Computed values

Calculations on gaseous Mg(OH) (name: hydroxomagnesium) with ωB97M-V//ωB97X-D3(BJ) yield a Mg 3s share of the orbital emptied by vertical ionization of 82 %, a share of the orbital emptied by vertical ionization that lies outside the free atoms' occupied shells of 12 % and a root-mean-square radius of the orbital emptied by vertical ionization of 1.8 Å.
Calculations on gaseous Mg(OAc) (name: (acetato)magnesium) with ωB97M-V//ωB97X-D3(BJ) yield a Mg 3s share of the orbital emptied by vertical ionization of 77 %, a O 2p share of the orbital emptied by vertical ionization of 8 %, a share of the orbital emptied by vertical ionization that lies outside the free atoms' occupied shells of 11 % and a root-mean-square radius of the orbital emptied by vertical ionization of 1.9 Å.